Simulation summary

With r²SCAN+rVV10, we obtain for GaCuCl$_4$ (P-42c) an enthalpy of formation of -1.16 eV/atom.